Q: What does DFT (PBEsol) give for MnP-type NiSi?
A: The longest Ni–neighbour distance in the first coordination sphere is 2.667 Å.

Task: estimate the HSE06@PBE result for CdZnW2O8 in P2, No. 3 ([010] axis strained by +3%, remaining dimensions unchanged).
Answer: computed minimum vertical band gap 4.772 eV

Q: What does HSE06@PBE give for Ga2AlAs3 in Imm2, No. 44?
A: The computed minimum vertical band gap is 1.366 eV.

Q: What does DFT (PBEsol) give for Ta2W3Mo in Cmm2, No. 35?
A: The cell parameter a is 3.174 Å, the lattice parameter b is 4.543 Å, the c-axis lattice parameter is 13.49 Å, the ρ is 17.23 g/cm3 and the avg. NN distance r_NN is 2.723 Å.

Task: estimate the DFT (r2SCAN) result for Ti5Al2C3 MAX phase ((0001) in-plane biaxial strain of +1%).
Answer: mean density of states in a window of roughly ±0.2 eV centred on E_F 0.276 states/eV per atom

Q: What does r²SCAN+D3(BJ) give for SnGeSSe3 in P3m1?
A: The volume per atom is 23.8 Å³ per atom.

Task: estimate the DFT (PBEsol) result for Pb2TiSnO6 in P4/mmm, No. 123 (at 4 GPa).
Answer: computed band gap 2.35 eV

Task: estimate the DFT (PBEsol) result for TiRh in R-3m.
Answer: mean density of states in a window of roughly ±0.2 eV centred on E_F 0.979 states/eV per atom, average electron speed at the Fermi level 4.299 10⁵ m/s and ΔE relative to P-6m2 -23.13 meV atom⁻¹

Task: estimate the DFT (PBEsol) result for VMoSi2 in Pmmm.
Answer: mean density of states in a window of roughly ±0.2 eV centred on E_F 0.707 states/eV per atom and average electron speed at the Fermi level 4.812 10⁵ m/s

Task: estimate the DFT (PBEsol) result for MgCdTe2 in I-42d, No. 122.
Answer: lowest Γ-point phonon frequency excluding acoustic modes (imaginary reported as negative) 39.37 1/cm and mean clamped-ion dielectric constant 6.906

Task: estimate the DFT (PBE) result for Sn6As3I2Cl in C2/m, No. 12 (at 1 GPa).
Answer: volume per atom 29.7 Å³ per atom

Q: What does GFN1-xTB (tight binding) give for Sn3Ge3Si4 in Imm2?
A: The volume per atom is 25.6 Å³ per atom.

Task: estimate the HSEsol result for a sheet of TiSSe.
Answer: computed minimum vertical band gap 1.640 eV

Task: estimate the DFT (PBE) result for Ga5AlN4P2 in Cm (+2% biaxial strain in the (001) plane).
Answer: energy relative to the unstrained structure 7.867 meV atom⁻¹ and average in-plane normal stress (+ tensile, − compressive) 4.380 GPa

Task: estimate the LDA (VWN) result for Ti2VCN2 in C2/m, No. 12 (Immm configuration).
Answer: computed band gap 0.00 eV

Q: What does DFT (PBE) give for CdHfCl6 in R-3m (on the lattice of CdPtCl6)?
A: The computed minimum vertical band gap is 3.377 eV.

Q: What does DFT (PBEsol) give for SrCu2Ge2 in I4/mmm, No. 139 (in the LaCu2Ge2 lattice)?
A: The avg. NN distance r_NN is 2.589 Å and the mean Sr-site bond distance (CN = 16) is 3.246 Å.

Q: What does DFT (PBE) give for Zr2Mn12GaSn11 in P-6m2, No. 187?
A: The E_form is -0.10 eV/atom.

Task: estimate the PET-OMAD-S (machine-learned potential) result for Mg3CdF8 in Cmmm, No. 65 (ε_[100] = +3%, uniaxial).
Answer: energy relative to the unstrained structure 4.933 meV atom⁻¹ and axial stress under uniaxial loading (tensile positive) 4.304 GPa

Task: estimate the DFT (PBE) result for rock salt CrN (ε_[111] = -2%, uniaxial) (remark: not the ground state; doubtful: the average over energy may be far from the value at the Fermi level itself, and can even change the other way).
Answer: mean density of states in a window of roughly ±0.2 eV centred on E_F 1.146 states/eV per atom

Task: estimate the MS2 result for TaRu in P4/mmm, No. 123 (ε_[100] = +1.2%, uniaxial).
Answer: mean density of states in a window of roughly ±0.2 eV centred on E_F 1.001 states/eV per atom and average electron speed at the Fermi level 4.795 10⁵ m/s

Task: estimate the DFT (PBE) result for KSbS2 in R-3m, No. 166.
Answer: lowest Γ-point phonon frequency excluding acoustic modes (imaginary reported as negative) 40.29 1/cm, mean clamped-ion dielectric constant 8.367 and polarization-averaged long-wavelength refractive index 2.893

Q: What does DFT (PBEsol) give for MnSb4 in C2/m?
A: The mean density of states in a window of roughly ±0.4 eV centred on E_F is 0.619 states/eV per atom, the spin polarisation near the Fermi level is -29.84 % and the maximum atom-resolved spin moment is 2.265 μ_B.

Task: estimate the SevenNet-l3i5+D3(BJ) (machine-learned potential) result for GeC3O8 in C2, No. 5 (remark: without LO-TO splitting).
Answer: ω_max(Γ) 1174 1/cm